Simulation summary

We ran ωB97M(2)//PBE0-D3(BJ) on the gas-phase reaction GaCpCl2 → GaCpCl + Cl (remark: not checked against measurements) and found that its bond dissociation enthalpy at 298 K is 404.8 kJ/mol.